DFT results

zinc-blende GaP (F-43m), Sb on Ga's site, charge +2, atom: Sb with 4 P at 2.49 Å, part of the defect by HSE06 ΔSCF on r2SCAN geometries (remark: such values missed their lab check, which had only other elements; one k-point can split like atoms by about 0.3 eV) => ΔE_B(Sb 3d) relative to Sb_Ga (q = 0) 1.93 eV